DFT results

## W_In-H complex near the amorphous Al2O3/bixbyite In2O3(001) interface, located in bixbyite-type In2O3 at a distance of 0.9 Å from interface 1
TASK results
remark: one site in one model; one charge is only metastable; the same calculation in HSE06 missed its lab check
ε(+1/0) relative to the valence band maximum of bixbyite In2O3: 3.22 eV